α-Ga2O3 [R-3c], interstitial Pt, in the growth that favours it most, with chemical potentials relative to the elements of 0 eV for Pt by r²SCAN with HSE06 band edges (remark: a lower state may be missing; an unsure finite-size correction; the guest may have taken a host atom's site; not checked against measurements) -> defect formation energy at the valence band maximum (q = +4) -4.27 eV, midgap formation energy 5.00 eV
t-Te, interstitial silver atom (Ag_i), growth conditions chosen to minimise the dopant's formation energy, Ag chemical potential -0.12 eV referenced to the element by r²SCAN+rVV10 with HSE06 band edges + a hydrogenic model with r²SCAN's band mass (remark: an unsure finite-size correction; a lower state may be missing; not checked against measurements) -> defect formation energy at the valence band maximum (q = 0) 1.21 eV
rhombohedral YOF [R-3m, No. 166], silicon on the fluorine site (SiF), dopant-favourable growth limit, (Δμ_Si, Δμ_F) = (-0.03, -5.55) eV with respect to the elements by r²SCAN with HSE06 band edges (remark: the defect may not keep this charge in a larger cell; an unsure finite-size correction; not checked against measurements) -> defect formation energy at the valence band maximum (q = -5) 35.44 eV
ordered In0.25Al0.75P [P-43m, No. 215], lanthanum on the indium site (LaIn), chemically ordered alloy, growth conditions giving the lowest formation energy, Δμ(La) = -2.87 eV, Δμ(In) = 0 eV with respect to elemental La and In by r²SCAN with HSE06 band edges (remark: not checked against measurements) -> defect formation energy at the valence band maximum (q = +1) 2.44 eV, defect formation energy at the valence band maximum (q = 0) 2.64 eV, midgap formation energy 2.64 eV
rhombohedral Bi2Se3 [R-3m], Rh on Bi's site, in the growth that favours it most, with chemical potentials relative to the elements of -0.63 eV for Rh and -0.39 eV for Bi by r²SCAN+rVV10 with HSE06 band edges (remark: the defect may not keep this charge in a larger cell; not checked against measurements) -> defect formation energy at the valence band maximum (q = +4) 1.95 eV, defect formation energy at the valence band maximum (q = +3) 1.67 eV, defect formation energy at the valence band maximum (q = +1) 1.26 eV
ordered ZnSe0.25S0.75 [P-43m, No. 215], scandium on the zinc site (ScZn), chemically ordered alloy, growth conditions giving the lowest formation energy, Δμ(Sc) = -2.56 eV, Δμ(Zn) = 0 eV with respect to elemental Sc and Zn by r²SCAN with HSE06 band edges + a polaron self-interaction correction (remark: not checked against measurements) -> defect formation energy at the valence band maximum (q = 0) 1.74 eV
ordered Ga0.875Al0.125As [F-43m, No. 216], iridium on the gallium site (IrGa), ordered alloy, 4a site coordinated by 4 As at an average distance of 2.46 Å, under the growth conditions most favorable for this defect, Δμ_Ir = -1.11 eV and Δμ_Ga = -0.62 eV relative to the elemental phases by r²SCAN with HSE06 band edges (remark: not checked against measurements) -> defect formation energy at the valence band maximum (q = +2) 2.07 eV, defect formation energy at the valence band maximum (q = +1) 2.22 eV, defect formation energy at the valence band maximum (q = 0) 2.93 eV, defect formation energy at the valence band maximum (q = -1) 3.89 eV, defect formation energy at the valence band maximum (q = -2) 5.38 eV, midgap formation energy 2.93 eV
ordered Hf0.5Zr0.5O2 [P2_1, No. 4], rhenium on the hafnium site (ReHf), chemically ordered alloy, growth conditions giving the lowest formation energy, Δμ(Re) = 0 eV, Δμ(Hf) = -6.48 eV with respect to elemental Re and Hf by r²SCAN with HSE06 band edges (remark: not checked against measurements) -> defect formation energy at the valence band maximum (q = +3) -5.22 eV, defect formation energy at the valence band maximum (q = +2) -3.59 eV, defect formation energy at the valence band maximum (q = +1) -1.67 eV, defect formation energy at the valence band maximum (q = 0) 1.37 eV, defect formation energy at the valence band maximum (q = -1) 5.54 eV, defect formation energy at the valence band maximum (q = -2) 10.14 eV
ordered Mg0.5Zn0.5Se [P-4m2, No. 115], silicon on the magnesium site (SiMg), chemically ordered alloy, growth conditions giving the lowest formation energy, Δμ(Si) = 0 eV, Δμ(Mg) = -2.1 eV with respect to elemental Si and Mg by r²SCAN+rVV10 with HSE06 band edges (remark: not checked against measurements) -> defect formation energy at the valence band maximum (q = +2) -1.86 eV, defect formation energy at the valence band maximum (q = +1) 0.15 eV, defect formation energy at the valence band maximum (q = 0) 2.08 eV, defect formation energy at the valence band maximum (q = -1) 5.32 eV, defect formation energy at the valence band maximum (q = -2) 8.77 eV, midgap formation energy 1.09 eV
rhombohedral AlLaO3, tantalum on the lanthanum site (TaLa), dopant-favourable growth limit, (Δμ_Ta, Δμ_La) = (0, -3) eV with respect to the elements by r²SCAN with HSE06 band edges (remark: a lower state may be missing; not checked against measurements) -> defect formation energy at the valence band maximum (q = -2) 14.84 eV
BiSbTe3 [P2/m, No. 10], magnesium on the bismuth site (MgBi), chemically ordered alloy, growth conditions giving the lowest formation energy, Δμ(Mg) = -1.96 eV, Δμ(Bi) = -0.54 eV with respect to elemental Mg and Bi by r²SCAN+rVV10 with HSE06 band edges (remark: an unsure finite-size correction; not checked against measurements) -> defect formation energy at the valence band maximum (q = -1) 0.34 eV, midgap formation energy 0.04 eV
sphalerite-type CdTe, iodine on the tellurium site (ITe), dopant-favourable growth limit, (Δμ_I, Δμ_Te) = (-1.06, -1.03) eV with respect to the elements by r²SCAN+rVV10 with HSE06 band edges (remark: not checked against measurements) -> defect formation energy at the valence band maximum (q = +1) -0.77 eV, midgap formation energy 0.02 eV
hafnon (HfSiO4), gadolinium on the silicon site (GdSi), dopant-favourable growth limit, (Δμ_Gd, Δμ_Si) = (-8.08, -7.1) eV with respect to the elements by r²SCAN with HSE06 band edges + a polaron self-interaction correction (remark: not converged with the cell's size; the guest's 4f shell is frozen; not checked against measurements) -> defect formation energy at the valence band maximum (q = 0) 5.76 eV
cristobalite-like GeSe2 [I-42d, No. 122], chromium on the germanium site (CrGe), dopant-favourable growth limit, (Δμ_Cr, Δμ_Ge) = (-2.11, -0.9) eV with respect to the elements by r²SCAN+rVV10 with HSE06 band edges (remark: not checked against measurements) -> defect formation energy at the valence band maximum (q = -3) 6.66 eV
MgZn3Se4 [P-43m], La on Mg's site, an ordered alloy, in the growth that favours it most, with chemical potentials relative to the elements of -3.31 eV for La and -1.26 eV for Mg by r²SCAN with HSE06 band edges (remark: not checked against measurements) -> defect formation energy at the valence band maximum (q = +1) 0.07 eV, defect formation energy at the valence band maximum (q = -1) 5.89 eV, midgap formation energy 1.39 eV
Dy2O3 [Ia-3, No. 206], zinc on the dysprosium site (ZnDy), site 8a, first shell 6 × O at 2.28 Å on average, in the dopant's best-case growth limit, with Zn at -2.18 eV and Dy at -7.83 eV versus their elemental reference phases by r²SCAN with HSE06 band edges (remark: a lower state may be missing; the guest's 4f shell is frozen; not checked against measurements) -> defect formation energy at the valence band maximum (q = -1) 3.92 eV, defect formation energy at the valence band maximum (q = -3) 14.70 eV, midgap formation energy 1.19 eV
ordered In0.75Al0.25As [P-43m, No. 215], interstitial platinum atom (Pt_i), ordered phase of the alloy, optimal growth conditions for incorporation, Pt chemical potential -1.24 eV relative to its elemental reference by r²SCAN+rVV10 with HSE06 band edges (remark: a lower state may be missing; not checked against measurements) -> defect formation energy at the valence band maximum (q = +2) 2.31 eV, defect formation energy at the valence band maximum (q = +1) 2.28 eV, defect formation energy at the valence band maximum (q = 0) 2.59 eV, midgap formation energy 2.59 eV
Al2SbAs [P-4m2], interstitial Cr, an ordered alloy, in the growth that favours it most, with chemical potentials relative to the elements of -0.13 eV for Cr by r²SCAN+rVV10 with HSE06 band edges (remark: a lower state may be missing; not checked against measurements) -> defect formation energy at the valence band maximum (q = +2) 0.53 eV, defect formation energy at the valence band maximum (q = +1) 0.88 eV, midgap formation energy 1.54 eV
ferroelectric Ta2Bi2SrO9, interstitial potassium atom (K_i), growth conditions chosen to minimise the dopant's formation energy, K chemical potential -1.97 eV referenced to the element by r²SCAN with HSE06 band edges + a hydrogenic model with r²SCAN's band mass (remark: a lower state may be missing; not checked against measurements) -> defect formation energy at the valence band maximum (q = 0) 4.25 eV
MgZnO2 [Pmc21], Br on O's site, an ordered alloy, on the 2a site with 2 Mg + 2 Zn neighbours at a mean 1.98 Å, in the growth that favours it most, with chemical potentials relative to the elements of -1.57 eV for Br and -3.28 eV for O by r²SCAN with HSE06 band edges + a hydrogenic model with r²SCAN's band mass (remark: the host itself is unstable; the chemical potentials are unsure; not converged with the cell's size; not checked against measurements) -> defect formation energy at the valence band maximum (q = 0) 2.33 eV
ordered Mg0.75Cd0.25Te [P-43m, No. 215], rhodium on the cadmium site (RhCd), chemically ordered alloy, growth conditions giving the lowest formation energy, Δμ(Rh) = -0.04 eV, Δμ(Cd) = -0.26 eV with respect to elemental Rh and Cd by r²SCAN+rVV10 with HSE06 band edges (remark: not checked against measurements) -> defect formation energy at the valence band maximum (q = +2) 1.47 eV, defect formation energy at the valence band maximum (q = +1) 1.57 eV, defect formation energy at the valence band maximum (q = 0) 2.11 eV, defect formation energy at the valence band maximum (q = -1) 4.03 eV, defect formation energy at the valence band maximum (q = -2) 7.12 eV, midgap formation energy 2.11 eV
As2Se3 [C2/m, No. 12], interstitial silicon atom (Si_i), chemical potentials referenced to the elemental phases by HSE06 (remark: a lower state may be missing; not checked against measurements) -> defect formation energy at the valence band maximum (q = 0) 0.65 eV
4H-SiC [P63mc], vanadium (V, which isn't a vacancy) on C's site, on the 2a site with 4 Si neighbours at a mean 1.89 Å, with the pure elements as reservoirs by HSE06 (remark: a hybrid suits this metal reservoir poorly; not checked against measurements) -> defect formation energy at the valence band maximum (q = +3) 2.87 eV, defect formation energy at the valence band maximum (q = +2) 3.49 eV, defect formation energy at the valence band maximum (q = +1) 4.72 eV, defect formation energy at the valence band maximum (q = 0) 6.54 eV
B3 AlP, interstitial lithium atom (Li_i), growth conditions chosen to minimise the dopant's formation energy, Li chemical potential -0.73 eV referenced to the element by r²SCAN with HSE06 band edges (remark: a lower state may be missing; not checked against measurements) -> defect formation energy at the valence band maximum (q = +1) -1.05 eV, midgap formation energy 0.09 eV